Calculated properties

formula, case, method, remark, result
C2H4_ad → 2 CH2_ad on Mo(321), -, optB88-vdW//rev-vdW-DF2, the same calculation in rev-vdW-DF2 missed its lab check, Ea from the adsorbed reactant 0.80 eV; transition-state energy referenced to the vapor-phase reactant -0.81 eV
low quartz (O2Si), "B-on-Si substitution, charge +1, spin 1, about C2 symmetry, nucleus: O with 2 Si at 1.60 to 1.62 Å, 3.49 Å from the atom with the most spin, mean of 2 alike", r²SCAN on HSE06 geometries, "a lower, rearranged state exists; HSE06, which gave the structure, may spread the hole too far", ¹⁷O nuclear quadrupole coupling e²Qq/h -5.02 MHz; spin density integrated over the atom's Voronoi cell 0.035 electrons
"aqueous-phase, H2PO4⁻-mediated Si–N hydrolysis of the SiN_x cluster model Si(NH2)3-NH2", "3 further explicit waters, etchant at 1 mol/L, associative path", PBE0-D3(BJ)/SMD//B3LYP-D4, this method missed its lab check, "Gibbs energy of the seventh transition state relative to the separated reactants (Si-N breaks, 25 °C) -24.1 kJ/mol; product-complex free energy at 25 °C, referenced to the free reactants -82.8 kJ mol⁻¹"
gas-phase reaction SiH3OCH(CH2N(CH3)2)(CH3) → CH3N(CH3)CH2C(CH3)O + SiH4, -, r²SCAN+rVV10//PBE0-D3(BJ), the same calculation in ωB97M-V missed its lab check on main-group barriers, enthalpy of activation at 298 K for a single step 235.1 kJ mol⁻¹
wurtzite Ga0.67Sc0.33N(0001) sandwiched between short-circuited Mo-terminated MoN(0001) electrodes, "8 cation planes thick, ordered alloy with zigzag chains of the rarer cation, NiAs-type MoN strained to fit the film, single domain, at the interface that the polarization points toward", r²SCAN+rVV10, not checked against measurements; an interface reacted; the film reconstructed here, interplanar distance from the film's interfacial cation layer to the nearest electrode plane 2.65 Å; rumpling of the electrode's first atomic plane 0.08 Å; areal Bader charge density of the nearer half of the electrode 8.25 e/nm²; mean Bader charge q_Bader of the film's outermost N -1.27 e; max. height of film N above the film's terminating cation layer 1.43 Å
"ZrCl4 adsorbed on fluorinated bixbyite Y2O3(111), with 3.1 bridging F per nm²", "coverage 0.52 per nm², intact", r²SCAN+rVV10, "partly dissociated, with a bond stretched by over 18%; at best metastable, as a reacted form is lower in r2SCAN+rVV10", "distortion energy of the surface on adsorption 2.70 eV; distortion energy of the adsorbate, E_dist,ads 3.55 eV; adsorbate-surface interaction energy E_int at the adsorbed geometry -9.50 eV; nonlocal dispersion contribution to the adsorption energy -0.58 eV; adsorption ΔZPE 0.03 eV; maximum adsorbate vibrational wavenumber (harmonic approximation) 385 cm^-1"
"Si(111) capped by a monolayer of F, one on each topmost Si", "etch step (*Si)3Si• + HCl(g) → (*Si)3SiCl + H(g) (the dangling bond taking Cl from HCl), 1.15 nm² cell", transition-state theory on HSE06-D3(BJ)//r²SCAN+rVV10, this method missed its lab check on barriers; semilocal DFT tends to lower or remove radicals' barriers, "log10 of the rate per vacant site in s⁻¹ for barrier crossing from the gas phase, 1 Torr and 25 °C -6.0; log10 of the rate per vacant site in s⁻¹ for barrier crossing from the gas phase, 1 Torr and 250 °C -1.7; log10 of the rate per vacant site in s⁻¹ for barrier crossing from the gas phase, 1 Torr and 600 °C 0.8; log10 of the kinetic constant in s⁻¹ for the adsorbed molecule passing over the barrier at 25 °C -1.0; log10 of the kinetic constant in s⁻¹ for the adsorbed molecule passing over the barrier at 250 °C 4.9; log10 of the kinetic constant in s⁻¹ for the adsorbed molecule passing over the barrier at 600 °C 8.1"
CH3C(C)C(CH2)CH3* dissociation to CH3C(CH2)C(C)CH2* + H* at the (10-15) surface of ruthenium, -, rev-vdW-DF2, not checked against measurements, reaction energy at infinite separation of the adsorbed species -0.45 eV
β-Si3N4(0001) with 6.0 NH2/nm² and 6.0 NH/nm², "band of the antisymmetric N-H stretch of weakly hydrogen-bonded NH2 bonded to Si (the lower in wavenumber of 2 such; one mode per cell) at the reacting site after the step Mo(CO)6 → Mo(CO)5* + CO, 1.5 nm² cell", rev-vdW-DF2, not checked against measurements; the product may have lower forms, absolute IR intensity A per cell (E-field perpendicular to the surface) 7.4 km/mol
a free-standing (001) film of 6 cation layers cut from polar orthorhombic (Pca21) Hf0.5Zr0.5O2, "polar axis c, Hf and Zr in alternate planes, with 2 HCl taken up on each face per 26 Å² cell, faces named by its polarization as cut", r²SCAN on r²SCAN+rVV10 geometries, "not checked against measurements; the film left that phase as it relaxed, and what it became depends on the search", "surface excess energy per unit area relative to the parent crystal and gaseous HCl at 0 K, averaged over both sides -0.156 J m⁻²; relative energy (references: bulk monoclinic P21/c and free HCl, 0 K) 12.5 meV per cation"
amorphous indium gallium zinc oxide with an atomic ratio of In:Ga:Zn = 5:1:6, "In atom (neighbours O at 2.09, 2.12 and 2.13 Å; nearest metal Zn at 2.94 Å; 2.29 Å from the defect) with the most spin in its sphere at an O vacancy holding one H (charge 0; as H on metal; the missing O was bonded to 2 In and 2 Zn; nearest metals Zn at 1.9 Å, Zn at 2.1 Å, In at 2.1 Å, In at 2.3 Å and In at 3.7 Å)", r²SCAN, not checked against measurements; a learned potential made the glass; this method's Ga and In couplings were 30 to 70% too small in two measured radicals; the isotropic part lacks core polarization; this form is never the stable one in HSE06, isotropic ¹¹⁵In HFCC 1744 MHz; weakest principal hyperfine coupling to the indium-115 nucleus 1683 MHz; intermediate-magnitude principal value of the ¹¹⁵In hyperfine tensor 1689 MHz; largest-magnitude eigenvalue of the In-115 hyperfine matrix 1859 MHz
Σ11 (113)[1-10] symmetric tilt grain boundary in rock-salt TiN, -, LAK + Landauer transport, the same calculation in r2SCAN missed its lab check on pure metals' clean boundaries, "AR 2.30 fΩ m²; mean electron reflection probability 74.0 %; area-normalised Landauer conductance, G/A 0.3221 ×10¹⁵ S/m²"